Computed values

monoclinic In6AlN3Sb4 [Cm], at a pressure of 0.5 GPa by DFT (PBE) → density of states within about 0.4 eV of the Fermi energy 0.246 states/eV per atom
In6SbBi5 [Pmm2] by DFT (PBE) (remark: doubtful) → density of states within about 0.4 eV of the Fermi energy 0.300 states/eV per atom
TaWMo2N2 [P21/m], +1.5% uniaxial strain along [100] by DFT (PBEsol) → density of states within about 0.4 eV of the Fermi energy 0.329 states/eV per atom, axial stress under uniaxial loading (tensile positive) 5.737 GPa
AlTaSe4 [P-6m2] by PBE+D3(BJ) (remark: doubtful) → density of states within about 0.4 eV of the Fermi energy 0.686 states/eV per atom